TiBr4 + AlCl3 → TiBr3Cl + AlBrCl2 (gas-phase ligand exchange) was studied in collision-limit rate theory on PW6B95-D3(BJ)//ωB97X-D3(BJ) (remark: not checked against measurements; no saddle was found, and the real rate may be far lower), where its log10 of an upper bound on the high-pressure-limit rate coefficient in cm³ molecule⁻¹ s⁻¹ at 100 °C equals -9.7, its log10 of an upper bound on the high-pressure-limit rate coefficient in cm³ molecule⁻¹ s⁻¹ at 200 °C equals -9.6, its log10 of an upper bound on the high-pressure-limit rate coefficient in cm³ molecule⁻¹ s⁻¹ at 300 °C equals -9.6 and its log10 of an upper bound on the high-pressure-limit rate coefficient in cm³ molecule⁻¹ s⁻¹ at 400 °C equals -9.6.
CH2CCH2* on Ir(211) was studied in rev-vdW-DF2 (remark: this method missed its lab check), where its surface binding energy of the adsorbate, Eb (negative if bound) equals -3.01 eV and its ΔEf [CH4(g)/H2(g) reference] equals 1.69 eV.